Calculated properties

Compound	Symmetry	System	Method	Remark	Zn 2p core-level binding energy shift from the defect-free crystal [eV]
InGaZnO4	P2/m	N on O's site next to interstitial H, Ga and Zn ordered in rows, charge 0, on the O site with 2 Ga at 1.90 Å and 2 Zn at 1.99 to 2.34 Å, atom: Zn with 4 O at 1.95 to 2.29 Å and 1 N at 2.01 Å, 2.0 Å from the defect	HSE06 ΔSCF on r²SCAN geometries	such values missed their lab check, which had only other elements	-0.10